Simulation summary

gas-phase reaction WCl5 + Si(OCH3)(OSiH3)3 → W(OSi(OSiH3)3)Cl4 + CH3Cl, second reactant: a molecular model of a methoxy group; surface modeled: silica by ωB97X-D3(BJ) => W–Cl interatomic distance for the bond that reacts in the first reactant 2.30 Å, MBO of the reacting W–Cl bond in reactant 1 1.10, q(W) (Hirshfeld, reactant 1) 0.51 e, length of the reacting C–O bond in the second reactant 1.42 Å, C–O Mayer bond order in the second reactant (reacting bond) 0.87, Hirshfeld charge on C in the second reactant -0.02 e
gas-phase reaction WCl5 + Si(OH)(NH2)3 → W(OSi(NH2)3)Cl4 + HCl, second reactant: a molecular model of a silanol on nitride; surface modeled: silicon nitride by ωB97X-D3(BJ) => W–Cl interatomic distance for the bond that reacts in the first reactant 2.30 Å, MBO of the reacting W–Cl bond in reactant 1 1.10, q(W) (Hirshfeld, reactant 1) 0.51 e, length of the reacting H–O bond in the second reactant 0.96 Å, H–O Mayer bond order in the second reactant (reacting bond) 0.94
gas-phase encounter complex of WCl₅ and HOSiH₂OSiH₂OH leading to W(OSiH₂OSiH₂OH)Cl₄ and HCl, doublet; second reactant: a molecular model of a pair of neighbouring silanols; surface modeled: silica by ωB97X-D3(BJ) => scissile W–Cl bond distance 2.32 Å, Mayer bond order for the tungsten–chlorine bond that undergoes cleavage in the reaction 1.03, scissile H–O bond distance 0.99 Å, Mayer bond order for the hydrogen–oxygen bond that undergoes cleavage in the reaction 0.83, W-O bond distance (bond that forms during the reaction) 2.15 Å, Mayer bond order (MBO) of the W–O bond created during the reaction 0.42
entrance-channel complex of WCl₅(g) + Si(O)(OSiH₃)₂(g) → W(OSiCl(OSiH₃)₂)Cl₄(g), doublet; second reactant: a molecular model of a silanone, which is an Si=O; surface modeled: silica by ωB97X-D3(BJ) => scissile W–Cl bond distance 2.49 Å, Mayer bond order for the tungsten–chlorine bond that undergoes cleavage in the reaction 0.61, W-O bond distance (bond that forms during the reaction) 3.80 Å, Mayer bond order (MBO) of the W–O bond created during the reaction 0.00, Si-Cl bond distance (bond that forms during the reaction) 2.27 Å, Mayer bond order (MBO) of the Si–Cl bond created during the reaction 0.61
gaseous WClBr4⁻, triplet, anion of: tetrabromochlorotungsten by ωB97X-D3(BJ) => distance between W and Cl 2.275 Å, shortest center-to-ligand W-Br distance 2.422 Å, longest center-to-ligand W–Br distance 2.527 Å, smallest Br–W–Br bond angle 90 deg, widest angle at tungsten between two W–Br bonds 180 deg, smallest bromine–tungsten–chlorine angle 90 deg
gas-phase ligand-exchange reaction WCl₆ + BH₃ → WHCl₅ + BH₂Cl by ωB97X-D3(BJ) => W–Cl interatomic distance for the bond that reacts in the first reactant 2.27 Å, MBO of the reacting W–Cl bond in reactant 1 1.17, q(W) (Hirshfeld, reactant 1) 0.57 e, length of the reacting B–H bond in the second reactant 1.20 Å, B–H Mayer bond order in the second reactant (reacting bond) 0.98, Hirshfeld charge on B in the second reactant 0.18 e
transition state for gas-phase ligand exchange between WOCl₄ and Al(CH₃)₃ to give WO(CH₃)Cl₃ and Al(CH₃)₂Cl, spin multiplicity 1, reaction step 1/2 by ωB97X-D3(BJ) => scissile W–Cl bond distance 2.45 Å, Mayer bond order for the tungsten–chlorine bond that undergoes cleavage in the reaction 0.64, scissile Al–C bond distance 2.06 Å, Mayer bond order for the aluminum–carbon bond that undergoes cleavage in the reaction 0.69, W-C bond distance (bond that forms during the reaction) 2.55 Å, Mayer bond order (MBO) of the W–C bond created during the reaction 0.42
gaseous WCl2⁻, quartet, anion of: tungsten dichloride by ωB97X-D3(BJ) (remark: a ground state's spin is unsure) => center-to-ligand W-Cl separation 2.328 Å, Cl–W–Cl valence angle 180 deg